Simulation summary

Ni2Ge3O8 (C2/m), (110) surface, 4.9 Å film by r2SCAN => electron affinity 4.84 eV